We ran PET-OMAD-S (machine-learned potential) on CsNaBi3 (Fmmm) and found that its formation energy is -0.20 eV/atom.
We ran HSE06 on La₄FeCuCo₂Ge₈ (Cm, No. 8) (at 2.5 GPa) and found that its volume is 18.9 Å³/atom.